compound  symmetry  system  functional  remark  result
β-Si3N4(0001) with NH2 and NH coverages of 6.0 and 6.0 nm⁻²  -  band of the antisymmetric Ru-C stretch of CH bonded to two C and Ru (mixed with the skeletal bend at CH bonded to two C and Ru; one mode per cell) at the reacting site after the step Ru(chd)(CO)3 → Ru(chd)(CO)2* + CO (chd = 1,3-cyclohexadiene), simulation cell of 1.5 nm²  DFT (PBEsol)  not checked against measurements; the product may have lower forms  infrared intensity (per cell, field normal to the surface) 0.0 km/mol
GeO2 glass  -  one H2O molecule, energetically preferred site in one glass model, centered 2.4 Å from the nearest atom of the unperturbed network, closest approach H–O at 1.77 Å  r2SCAN+rVV10  not checked against measurements; a learned potential made the glass  solution energy (from the free gas, negative if bound) -0.95 eV; zero-point correction to the solution energy 0.12 eV
HfZrO4  Pc  C on O's site next to Si on Hf's site, polar orthorhombic phase, Hf and Zr in alternate (001) planes, charge +1, spin 1/2, on the O site with 2 Hf and 1 Zr at a mean 2.11 Å, about C1 symmetry, nucleus: Zr with 7 O at 2.09 to 2.26 Å, 3.12 Å from the atom with the most spin  DD-PBE0 on HSE06 geometries  the isotropic part lacks core polarization  axial ⁹¹Zr hyperfine coupling b (A∥ = a + 2b) -1.76 MHz
Si(110) covered with hydrogen except at the reacting site  -  band of the bend of SiH bonded to three Si (2 modes per cell) at the reacting site after the step Ge2H6(g) → Ge2H5* + H* (at two bonded surface atoms (bare Si and bare Si)), simulation cell of 1.3 nm²  rev-vdW-DF2  not checked against measurements; the product may have lower forms  infrared intensity (per cell, field normal to the surface) 31 km/mol
the gas-phase reaction HfMe(OMe)3 → Hf(OMe)3 + Me  -  -  PBE0-D3(BJ)  not checked against measurements  reaction entropy at 298 K and 1 bar 166 J/(mol K)
diffusion of the interstitial H along the coincidence interface of tetragonal WSi2(110) with Ta-terminated WC-type TaN(0001)  -  surface cell ratio 4:9, misorientation 0.2°, ε1 = 3.1% and ε2 = 2.3% in TaN  r2SCAN meta-GGA  this method missed its lab check; an idealized interface  migration barrier (along [-111]) 0.74 eV; migration barrier (in the plane, perpendicular to [-111]) 0.74 eV; migration barrier in the easiest direction minus the bulk's 0.43 eV; migration barrier in the easiest direction minus the bulk's, plus the segregation energy -1.00 eV
zinc blende Si0.5Ge0.5  -  nearest-neighbor H_i–C_Si pair, an ordered alloy, charge 0, C3v symmetry, local vibrational mode: the 3rd highest of 4, 2-fold degenerate  HSE06 at r2SCAN's lattice  -  harmonic wavenumber (64-site cell, one k-point) 579 cm-1
bare Al(111) surface  -  gain peak (mostly the antisymmetric deformation of CH3 bonded to C; the lower in wavenumber of 2 such) in the infrared difference spectrum (after less before, reacting groups only, field normal to the surface, 20 cm-1 line width) of the step Ru(dmbd)(CO)3 → Ru(dmbd)(CO)2* + CO* (dmbd = 2,3-dimethylbutadiene), simulation cell of 1.1 nm²  r2SCAN+rVV10  such values missed their lab check in r2SCAN+rVV10; the product may have lower forms  harmonic wavenumber 1455 cm-1
wet-etch step in which aqueous HF2⁻ breaks the Ge-O bond of the SiGe cluster model GeH(SiH3)2-OH  -  3 added explicit waters, c(etchant) = 1 mol/L, along the associative path  ωB97M-V/SMD//B3LYP-D4  this method missed its lab check  Gibbs energy of the reactant complex relative to the separated reactants (25 °C) 20.7 kJ/mol; Gibbs energy of the first intermediate relative to the separated reactants (adduct, 25 °C) 31.7 kJ/mol; Gibbs energy of the second transition state relative to the separated reactants (2 H transfers, 25 °C) 43.8 kJ/mol; Gibbs energy of the second intermediate relative to the separated reactants (adduct, 25 °C) 18.4 kJ/mol; Gibbs energy of the product complex relative to the separated reactants (25 °C) 3.2 kJ/mol
rupture of the Si–O linkage of Si(OH)2F-OH by H3PO4 acting together with H3O⁺ in water  -  3 additional explicit water molecules, 1 M preassociated etchant, associative pathway  ωB97M-V/C-PCM//B3LYP-D4  this method missed its lab check  Gibbs energy of the third transition state relative to the separated reactants (Si-O breaks, 25 °C) 50.7 kJ/mol; Gibbs energy of the product complex relative to the separated reactants (25 °C) 30.9 kJ/mol
SiC  P6_3mc  N on C's site at the Si core of the Frank partial of vacancy type, 4H polytype, b = 1/4[0001], u = ⟨11-20⟩, stacking-fault plane (0001), lowest-energy core model found, linear defect density 1 per 12.3 Å  r2SCAN meta-GGA  this method missed its lab check in Si  binding energy to the dislocation (positive if they attract, charge +1) 0.40 eV
alpha-Al2O3  R-3c  C on Al's site next to Zn on Al's site, charge +3, spin 3/2, about C3 symmetry, nucleus: O with 4 Al at 1.87 to 2.00 Å, 2.28 Å from the atom with the most spin, mean of 3 alike  r2SCAN on HSE06 geometries  a state with opposed spins is lower; the ground state is unsure  quadrupole coupling eQVzz/h of ¹⁷O 3.22 MHz; net spin on the atom (in its Voronoi cell) 0.168 electrons
rutile (TiO2)  -  point defect Cr_Ti, charge +1, spin 1/2, about C1 symmetry, nucleus: O with 1 Cr at 1.62 Å and 2 Ti at 2.22 Å, 1.62 Å from the atom with the most spin  DD-PBE0 on HSE06 geometries  -  isotropic ¹⁷O hyperfine coupling a 7.74 MHz; axial ¹⁷O hyperfine coupling b (A∥ = a + 2b) 4.99 MHz; quadrupole coupling eQVzz/h of ¹⁷O -1.14 MHz; net spin on the atom (in its Voronoi cell) -0.099 electrons
Ge-I  -  nearest-neighbor In_Ge–Al_Ge pair, spin state with total moment 0 μB for defect charge 0 and 1 μB for defect charge -1  HISS + one-dimensional multiphonon theory with HSE06 coupling  the pair isn't bound at some charges; from an extrapolated curve; other routes probably dominate; such values missed their lab check badly, and real capture can be far faster  direct multiphonon capture cross-section at 300 K (electron capture at charge 0) 2.4e-19 cm²
zinc-blende GaAs  F-43m  Ga on As's site next to Si on As's site, in its lowest form at each charge  HSE06 hybrid DFT  the spin is unsure  transition level above valence band (+1/0) 0.10 eV; pressure coefficient of the transition level's height above the valence band (+1/0) -12 meV/GPa; pressure coefficient of the transition level's depth below the conduction band (+1/0) 129 meV/GPa
interstitial H near the interface of amorphous HfO2 on monolayer WS2  -  0.4 Å into the monolayer WS2 from interface 2, bonded to 1 O at charge +1, bonded to 1 Hf at charge -1  r2SCAN+rVV10  one site in one model; one charge is only metastable; the same calculation in HSE06 missed its lab check  transition level above valence band of monolayer WS2 (+1/0) 3.75 eV; transition level above valence band of monolayer WS2 (+1/-1) 2.40 eV
bare Ru(0001) surface  -  band of the symmetric W-F stretch of F bonded to W (one mode per cell) at the reacting site after the step WF5* → WF4* + F* (earlier: WF6 dissociates at its bond to F), simulation cell of 1.0 nm²  rev-vdW-DF2  the product may have lower forms  mean length of the stretching bonds 1.859 Å
Mn substituting for Ti at the (113) twin boundary in C54 TiSi2  -  2.79 solute atoms per nm², with a the shortest axis and c the longest  DFT-LDA  the functionals differ on the solute's moment  magnetic moment of the Mn solute 0.00 μB
M-phase (P21/c) Hf0.5Zr0.5O2 (001) film with 6 layers of metal ions and vacuum on both sides  -  2×1 cell with Hf and Zr in alternating planes, unpassivated surfaces, 2 La replacing Hf and 1 O vacancy per 53-Å² cell, dopants in the outer cation layer at the side with the lower vacuum level before doping  r2SCAN+rVV10  not checked against measurements; includes a lasting rearrangement of the host  solution energy (taking up hexagonal La2O3 and giving off monoclinic HfO2) -0.849 eV per La; change on doping in the vacuum-level step (face with the higher vacuum level before doping minus face with the lower vacuum level before doping) 1.66 eV
cubic BAs  -  point defect Ti_B, charge state -1, 2 unpaired electrons, off-site Ti resembling a vacancy-interstitial pair, free-carrier scattering neglected, defect concentration 1 × 10²⁰ cm⁻³  PBEsol (partly with r2SCAN force constants) + T-matrix and Boltzmann transport  the same calculation in r2SCAN missed its lab check on dopants that give free carriers; leaves out scattering by the defect's spin or reorientation; from a small supercell, whose images affect the defect strongly; sensitive to a small gap between the defect's levels  lattice thermal conductivity at 300 K (with only the defect's mass change) 394 W/(m K); lattice thermal conductivity at 300 K (with only the defect's force-constant change) 93.7 W/(m K)
M-phase (P21/c) HfO2 (001) film with 6 layers of metal ions and vacuum on both sides  -  p(2×1), clean surfaces, 2 substitutional In at Hf sites with 1 O vacancy per 53 Å² cell, dopants in the middle of the film  r2SCAN on r2SCAN+rVV10 geometries  not checked against measurements  solution energy (taking up bixbyite In2O3 and giving off monoclinic HfO2) 1.023 eV per In; magnitude of the change on doping in the vacuum-level step 0.51 eV
the reaction HCHO* → HCO* + H* on Mo(110) precovered with 10.7 F per nm²  -  1.12 nm² cell  r2SCAN+rVV10//rev-vdW-DF2  the same calculation in rev-vdW-DF2 missed its lab check on clean surfaces' barriers; the layer rearranges into a higher form than its reference, and a lower one may exist; the layer has a lower arrangement that the search missed  activation barrier from the adsorbed reactant 0.45 eV; reverse activation barrier from the separately adsorbed products 0.98 eV
short-circuited Mo(110)/HfO2(001)/Mo(110) capacitor with a polar Pca2_1 film  -  8 cation planes thick, bcc Mo strained to fit the film, abrupt single-domain model, polarization counted from cubic fluorite, with 1/2 O added and 1/2 H added for each outermost cation at its top interface, polarized toward the top interface  PBEsol on r2SCAN+rVV10 geometries  not checked against measurements; includes any change in the interface's reconstruction  energy change from the stoichiometric interface (relative to O2 and H2 at 0 K, uncorrected) -4.51 eV per OH added
EtOH adsorbed on GaN(10-10), with one NH2 on each top Ga and one H on each top N  -  coverage 1.01 × 10¹⁴ cm⁻², molecular state  RPBE-D3//r2SCAN+rVV10  not checked against measurements  adsorption energy (negative if bound) -0.63 eV
Ni(iPr-amd)2 adsorbed on Al/Ni-terminated NiAl(110) precovered with 4.9 C2H5 per nm²  -  1.64 nm² cell, iPr-amd: N,N'-diisopropylacetamidinate  rev-vdW-DF2  -  net Bader charge on the adsorbate 0.12 e; work function change on adsorption -0.35 eV; highest harmonic wavenumber of the adsorbate 3077 cm-1
diffusion of the interstitial C along the coincidence interface of C54 TiSi2(001) with N-terminated wurtzite AlN(000-1)  -  coincidence cell of 4:9 surface cells, in-plane misorientation 0.1°, AlN slab strained by 2.5% and 1.9%, a axis shortest and c axis longest  RPBE  the same calculation in r2SCAN missed its lab check; an idealized interface  segregation energy from the same defect in bulk TiSi2 (negative if bound) -2.16 eV
WSi2  I4/mmm  F trapped at a vacancy of Si, F coordinated by 1 W and 4 Si  r2SCAN meta-GGA  -  Bader charge of F -0.79 e; Bader volume of F 9.4 Å³
F2 adsorbed on hydroxylated monoclinic HfO2(001), with 7.6 bridging OH per nm²  -  coverage 0.95 per nm², reacted: split into 2 × F (on Hf), 1 F-F bond opened  r2SCAN+rVV10  not checked against measurements; other products may be lower  reactive adsorption energy from the gas (negative if exothermic) -4.22 eV
cleavage of SiH3Cl* into SiH2Cl* + H* on a tetragonal MoSi2(112) slab terminated by Si and pre-covered by 4.0 PF3 per nm²  -  A = 1.24 nm²  harmonic transition-state theory on RPBE//rev-vdW-DF2  the layer has a lower arrangement that the search missed; the search may have missed a lower arrangement of the layer  log10 of the reaction probability per collision from the gas (300 °C, if the layer doesn't block it) -12.4
HfAl3  I4/mmm  free-standing 0.66 nm thick (001) film, D0₂₂ phase, N = 3 layers, double-sided Al termination, 300 K, j ∥ [110]  r2SCAN meta-GGA  not checked against measurements  ballistic conductance per width (Fermi level shifted by -0.2 eV) 3.59 G₀/nm; ballistic conductance per width (Fermi level shifted by -0.1 eV) 3.89 G₀/nm; ballistic conductance per width (Fermi level shifted by +0.1 eV) 6.25 G₀/nm; ballistic conductance per width (Fermi level shifted by +0.2 eV) 6.26 G₀/nm
Ti3SiC2  P6_3/mmc  point defect In_Si  PBEsol on r2SCAN geometries  not checked against measurements  solution energy (against bulk In and bulk Si) 1.03 eV
In at the Mo/β-Si3N4 coincidence phase boundary, (110) plane of Mo against (0001) plane of β-Si3N4  -  1.05 nm² of interface per solute atom, surface cell ratio 15:2, relative rotation 19.5°, residual Si3N4 strain 3.6% / 1.5%  r2SCAN meta-GGA  this method missed its lab check; an idealized interface, with no sites tried inside the Si3N4; the fracture surfaces are metastable  Rice-Wang change in the work of separation per solute atom (negative if embrittling) (solute on the Mo fracture surface) -1.11 eV; change in the work of separation per area (solute on the Mo fracture surface) -0.17 J/m²